Calculations on N-site H in YAl$_3$N$_4$ (space group Cm) (ordered alloy, lattice site 2a, coordination shell Al ×2, Y ×2 at avg. 1.99 Å) with DD-RSH-CAM yield a shortest H–Al separation, defect charge +2 of 1.78 Å, a hydrogen displacement from the lattice site in the +2 charge state of 0.30 Å, a shortest H–Al separation, defect charge +1 of 1.72 Å, a hydrogen displacement from the lattice site in the +1 charge state of 0.50 Å, a shortest H–Al separation, defect charge 0 of 1.70 Å and a hydrogen displacement from the lattice site in the 0 charge state of 1.38 Å. Calculations on N-site H in ScAl$_7$N$_8$ (space group Cm) (ordered alloy, 4b site with 3 Al and 1 Sc nearest neighbors at an average distance of 1.91 Å) with DD-RSH-CAM yield a shortest H–Al separation, defect charge +2 of 1.96 Å, a hydrogen displacement from the lattice site in the +2 charge state of 0.23 Å, a shortest H–Al separation, defect charge +1 of 1.79 Å, a hydrogen displacement from the lattice site in the +1 charge state of 0.68 Å, a shortest H–Al separation, defect charge 0 of 1.72 Å and a hydrogen displacement from the lattice site in the 0 charge state of 1.30 Å.